At the r²SCAN+rVV10 shifted to the HSE06 gap level, YCe3Tl4S8 in R-3m shows a long-wavelength limit of the optical refractive index n∞ of 2.38, an electronic dielectric constant of 5.68, a RI at 589 nm of 2.50, a birefringence Δn at long wavelengths of 0.013, a Δn at 589 nm of 0.003 and a direct absorption onset at α = 1 μm⁻¹ of 2.51 eV. At the r²SCAN shifted to the HSE06 gap level, Sr2NH in R-3m shows a long-wavelength limit of the optical refractive index n∞ of 2.20, an electronic dielectric constant of 4.83, a RI at 589 nm of 2.38, a birefringence Δn at long wavelengths of 0.054, a Δn at 589 nm of 0.091 and a direct absorption onset at α = 1 μm⁻¹ of 2.81 eV. At the r²SCAN+rVV10 shifted to the HSE06 gap level, C5H3Ag2N2O5V in P-1 shows a long-wavelength limit of the optical refractive index n∞ of 2.03, an electronic dielectric constant of 4.13, a RI at 589 nm of 2.12, a birefringence Δn at long wavelengths of 0.321, a Δn at 589 nm of 0.376 and an Abbe no. of 14. According to r²SCAN+U shifted to the HSE06 gap, Co3Sr3O8 in Cm has a long-wavelength limit of the optical refractive index n∞ of 2.68, an electronic dielectric constant of 7.16, a RI at 589 nm of 2.95, a birefringence Δn at long wavelengths of 0.183, a Δn at 589 nm of 0.412 and a direct absorption onset at α = 1 μm⁻¹ of 1.31 eV. At the r²SCAN+rVV10 shifted to the HSE06 gap level, Ag3PSe4 in I-42m shows a long-wavelength limit of the optical refractive index n∞ of 2.86, an electronic dielectric constant of 8.16, a RI at 589 nm of 3.40, a birefringence Δn at long wavelengths of 0.001, a Δn at 589 nm of 0.061 and a direct absorption onset at α = 1 μm⁻¹ of 1.42 eV. According to r²SCAN shifted to the HSE06 gap, K2ThAs2O8 in P2_1/c has a long-wavelength limit of the optical refractive index n∞ of 1.73, an electronic dielectric constant of 3.00, a RI at 589 nm of 1.75, a birefringence Δn at long wavelengths of 0.026, a Δn at 589 nm of 0.028 and an Abbe no. of 53. At the r²SCAN shifted to the HSE06 gap level, MoGdO4Br in P-1 shows a long-wavelength limit of the optical refractive index n∞ of 2.03, an electronic dielectric constant of 4.12, a RI at 589 nm of 2.09, a birefringence Δn at long wavelengths of 0.144, a Δn at 589 nm of 0.161 and an Abbe no. of 24. According to r²SCAN shifted to the HSE06 gap, LaCaKH6 in P-6 has a long-wavelength limit of the optical refractive index n∞ of 1.96, an electronic dielectric constant of 3.85, a RI at 589 nm of 2.04, a birefringence Δn at long wavelengths of 0.026, a Δn at 589 nm of 0.019 and an Abbe no. of 18. According to r²SCAN shifted to the HSE06 gap, HgIrF6 in R-3 has a long-wavelength limit of the optical refractive index n∞ of 1.80, an electronic dielectric constant of 3.26, a RI at 589 nm of 1.95, a birefringence Δn at long wavelengths of 0.055, a Δn at 589 nm of 0.198 and a direct absorption onset at α = 1 μm⁻¹ of 2.09 eV. According to r²SCAN+rVV10 shifted to the HSE06 gap, C2H4N6O2 in C2/c has a long-wavelength limit of the optical refractive index n∞ of 1.88, an electronic dielectric constant of 3.52, a RI at 589 nm of 2.02, a birefringence Δn at long wavelengths of 0.318, a Δn at 589 nm of 0.426 and an Abbe no. of 5.1. At the r²SCAN shifted to the HSE06 gap level, CaGeO4H2 in Cc shows a long-wavelength limit of the optical refractive index n∞ of 1.69, an electronic dielectric constant of 2.86, a RI at 589 nm of 1.71, a birefringence Δn at long wavelengths of 0.024, a Δn at 589 nm of 0.025 and an Abbe no. of 58. According to r²SCAN+rVV10 shifted to the HSE06 gap, CH6F6N3P in R-3m has a long-wavelength limit of the optical refractive index n∞ of 1.48, an electronic dielectric constant of 2.18, a RI at 589 nm of 1.49, a birefringence Δn at long wavelengths of 0.118, a Δn at 589 nm of 0.125 and an Abbe no. of 73. At the r²SCAN shifted to the HSE06 gap level, Zr(C2O4)(OH)2 in C2/c shows a long-wavelength limit of the optical refractive index n∞ of 1.75, an electronic dielectric constant of 3.07, a RI at 589 nm of 1.78, a birefringence Δn at long wavelengths of 0.213, a Δn at 589 nm of 0.229 and an Abbe no. of 43. At the r²SCAN shifted to the HSE06 gap + spin-orbit coupling level, AlTeI in C2/m shows a long-wavelength limit of the optical refractive index n∞ of 2.31, an electronic dielectric constant of 5.32, a RI at 589 nm of 2.45, a birefringence Δn at long wavelengths of 0.116, a Δn at 589 nm of 0.145 and a direct absorption onset at α = 1 μm⁻¹ of 2.65 eV. At the r²SCAN shifted to the HSE06 gap level, ScCu2LuO2Se2 in P4mm shows a long-wavelength limit of the optical refractive index n∞ of 2.73, an electronic dielectric constant of 7.47, a RI at 589 nm of 3.01, a birefringence Δn at long wavelengths of 0.065, a Δn at 589 nm of 0.155 and a direct absorption onset at α = 1 μm⁻¹ of 2.35 eV. According to r²SCAN shifted to the HSE06 gap, AgTeO4 in P21/c has a long-wavelength limit of the optical refractive index n∞ of 2.60, an electronic dielectric constant of 6.78, a RI at 589 nm of 4.27, a birefringence Δn at long wavelengths of 0.493, a Δn at 589 nm of 1.962 and a direct absorption onset at α = 1 μm⁻¹ of 1.94 eV.